Computed values

Q: What does PBE0-D3(BJ)/SMD//B3LYP-D4 with no outer waters give for the aqueous-phase complex formation step [CdCl(H2O)5]⁺ + Cl⁻ ⇄ [CdCl2(H2O)4] + H2O (remark: the same calculation in ωB97M-V/SMD missed its lab check; the method's mean absolute error on like measurements is 8.8 log units)?
A: The common logarithm of the equilibrium binding constant at 25 °C is 8.6.

Q: What does transition-state theory on rev-vdW-DF2//r²SCAN+rVV10 give for RuO4 adsorbed on a full inhibitor layer of 3-hexyne (bound by hexyne → C6H9* + ½ H2; 2.7 per nm²), less one molecule per cell, on bare Cu(111) (1.48 nm² cell, gas at 10 Pa) (remark: not checked against measurements; with estimated vibrations)?
A: The log10 of the equilibrium site occupancy (fraction of sites) by the intact molecule at 250 °C, neglecting reactions is 0.0.

Q: What does HSE06 on r²SCAN geometries give for a Ga atom (bonded to 5 O; 3.82 Å from the defect) at an O vacancy (charge +2; the missing O was bonded to 2 In and 1 Zn; nearest metals Zn at 2.1 Å, In at 2.2 Å, In at 2.4 Å, Ga at 3.1 Å and Ga at 3.4 Å) in non-crystalline InGaZnO4 (remark: such values missed their lab check; a learned potential made the glass)?
A: The gallium-71 quadrupolar coupling C_Q is -26.5 MHz.

Task: estimate the r²SCAN+rVV10//rev-vdW-DF2 result for the reaction cyclo[CH(SiCl3)CHCHCHCH]* → cyclo[CH(SiCl2)CHCHCHCH]* + Cl* on Si-terminated TiSi(210) (axes b < c < a) (remark: the same calculation in rev-vdW-DF2 missed its lab check).
Answer: barrier height from the adsorbed reactant to the transition state 0.81 eV and Ea,app (from the gas-phase reactant) -0.22 eV

Task: estimate the HSE06 ΔSCF on r²SCAN+rVV10 geometries result for a surface O atom (bonded to Si, and to Mo of the adsorbate; level with the adsorbate-free surface's top heavy atom) beside the adsorbed product of the step O-MoOCl3* + H → O-MoOCl2* + HCl (earlier: MoOCl4 binds at O-H and loses Cl as HCl) on α-cristobalite SiO2(101) with 4.9 single silanols per nm² (coverage 0.61 per nm²) (remark: its lab check passed, but had no case like this; the product may have lower forms).
Answer: O 1s core ionization energy (relative to the vacuum level of the surface with no adsorbate, calibrated using one experimental peak) 536.99 eV and O 1s binding energy shift relative to the substrate peak -0.96 eV

Task: estimate the harmonic transition-state theory on RPBE//rev-vdW-DF2 result for the reaction CH3CHCH* → CH3CCH* + H* on Sc/Si-terminated ScSi(010) (axes c < a < b) (remark: the program warned about an electronic state).
Answer: log10 of the forward rate constant in s⁻¹ at 200 °C 1.3, log10 of the forward rate constant in s⁻¹ at 300 °C 3.5, log10 of the forward rate constant in s⁻¹ at 400 °C 5.0 and base-10 logarithm of the per-site reverse rate constant in s⁻¹ at 300 °C and unit coverages 8.3

Q: What does PBE0-D3(BJ)//ωB97X-D3(BJ) give for the gas-phase formation of AlH(CH3)Cl and SiHCl2CH3 from Al(CH3)2Cl and SiH2Cl2 via ligand exchange (remark: not checked against measurements)?
A: The enthalpy of reaction at 298 K is -11.2 kJ mol⁻¹.

Q: What does CCSD(T)//ωB97X-D3(BJ) give for dissociative electron attachment to gas-phase SO2F2 yielding SO2F⁻ + F (remark: not checked against measurements)?
A: The 0 K thermochemical threshold energy is 0.66 eV.